DFT (PBEsol) gives diamond cubic elemental silicon(001) surface (Fd-3m) (hydrogen-terminated film, 10.9 Å thick) a CBM depth below vacuum of 3.90 eV.
Measurements on CsI (Pm-3m) find an electron affinity of 0.1 eV. rSCAN gives cubic caesium iodide(110) surface (film thickness 16.5 Å) a CBM depth below vacuum of 1.29 eV.
rev-vdW-DF2 predicts that a free-standing 2D crystal of 1T-platinum(IV) selenide (2 ML) has a CBM depth below vacuum of 4.71 eV.
PBE0@PBE gives a sheet of Hf3ZrS4Se4 (P3m1) (1 layer) a CBM depth below vacuum of 4.34 eV.
HSE06 hybrid DFT gives monoclinic aluminum orthoniobate(100) surface (C2/m) (film thickness 11.7 Å) a CBM depth below vacuum of 3.89 eV.
r2SCAN meta-GGA predicts that BiNbO8Si2(100) surface (I-4m2) (film thickness 3.4 Å) has a CBM depth below vacuum of 5.27 eV.
DFT (PBE) predicts that the (010) surface of mohite (dicopper tin trisulfide) (film thickness 17.2 Å) has a CBM depth below vacuum of 4.68 eV.
DFT (PBE) gives a free-standing 2D crystal of Al5InS2Se4 (remark: doubtful) a CBM depth below vacuum of 3.69 eV.
PBEsol+U predicts that the (001) surface of karrooite (MgTi2O5) (Cmcm) (5.0 Å film) has a CBM depth below vacuum of 2.45 eV.
DFT-LDA gives thallium gallium selenide(100) surface (I4/mcm) (film thickness 7.8 Å) a CBM depth below vacuum of 5.14 eV.
PBE+D3(BJ) predicts that a free-standing 2D crystal of BiInSe2Te (R3m) (3 ML) (remark: doubtful) has a CBM depth below vacuum of 5.00 eV.
Experimentally, TiO2 (rutile, P42/mnm) has an electron affinity of 4 eV (single crystal, vacuum-reduced n-type, derived using Au work function 4.9 eV, Au Schottky barrier height). DFT (PBE) predicts that titanium(IV) oxide-II(100) surface (film thickness 9.2 Å) has a CBM depth below vacuum of 5.39 eV.
As measured, the (110) surface of InSb (F-43m) has an electron affinity of 4.59 eV (single crystal, (110) face, photoelectric threshold minus gap). r2SCAN meta-GGA gives zincblende indium monoantimonide(110) surface (film thickness 7.0 Å) a CBM depth below vacuum of 4.35 eV.
HSE06@PBE predicts that C4CaMg(010) surface (Cm) (film thickness 7.4 Å) has a CBM depth below vacuum of 2.71 eV.
HSE06 hybrid DFT gives AlN4ScY2(11-20) surface (R3m) (film thickness 8.2 Å) a CBM depth below vacuum of 2.00 eV.
MS2 gives SiSn(11-20) surface (P63mc) (hydrogen-terminated film, 4.2 Å thick) a CBM depth below vacuum of 2.61 eV.
DFT (PBE) gives Ag2BaSe4Sn(001) surface (I222) (film thickness 12.9 Å) a CBM depth below vacuum of 4.21 eV.
revPBE predicts that a (100) surface slab of cesium hydrogen fluoride (thickness ≈ 9 Å, indices referred to the ordered cell) has a CBM depth below vacuum of 0.97 eV.
DFT (PBE) gives a (100) surface slab of AlGa4P5 (~9 Å thick ({310} of the parent cubic lattice)) a CBM depth below vacuum of 3.42 eV.
DFT (PBE) gives HgNa2O2(100) surface (I4/mmm) (film thickness 5.2 Å) a CBM depth below vacuum of 3.34 eV.
HSE06@PBE predicts that pyrite platinum diphosphide(001) surface (film thickness 11.4 Å) (remark: doubtful: the step to a band edge, which was taken from another method's bands, may not hold here) has a CBM depth below vacuum of 5.24 eV.
HSE03 predicts that GaIn2Sb3(010) surface (Imm2) (film thickness 20.3 Å) has a CBM depth below vacuum of 4.03 eV.
DFT (PBE) predicts that Cd3S2Te(11-20) surface (P-3m1) (film thickness 4.0 Å) has a CBM depth below vacuum of 3.73 eV.
Experiment gives HfO2 (phase not stated) an electron affinity of 2.5 eV. RPBE predicts that tetragonal hafnium(IV) oxide(100) surface (film thickness 7.1 Å) has a CBM depth below vacuum of 1.79 eV.
DFT (PBE) gives C3GePb4(11-20) surface (P3m1) (film thickness 9.8 Å) a CBM depth below vacuum of 4.11 eV.
HSE06@PBE predicts that a free-standing 2D crystal of SSeSn (C2/m) (2 ML) has a CBM depth below vacuum of 5.07 eV.
optB86b-vdW gives a free-standing 2D crystal of SSe3W2 (Cm) (1L) (remark: doubtful) a CBM depth below vacuum of 3.87 eV.
DFT (PBE) predicts that a free-standing 2D crystal of MoO6W (Pmn21) (2 ML) has a CBM depth below vacuum of 7.65 eV.
HSE06@PBE predicts that rubidium aluminate(010) surface (Pna21) (film thickness 11.9 Å) has a CBM depth below vacuum of 1.45 eV.
In the lab, the (110) surface of GaAs (F-43m) shows an electron affinity of 4.07 eV (single crystal, (110) face, photoelectric threshold minus gap). HSE06@PBE predicts that the (110) surface of zinc-blende GaAs (F-43m) (6.1 Å film) has a CBM depth below vacuum of 4.47 eV.
HSE06 hybrid DFT predicts that a free-standing 2D crystal of MoSe2Te2W (Pm) (2 ML) (remark: doubtful) has a CBM depth below vacuum of 3.65 eV.
PBE+D3(BJ) gives a free-standing 2D crystal of SSb4Se5 (Pmn21) (2 ML) a CBM depth below vacuum of 4.24 eV.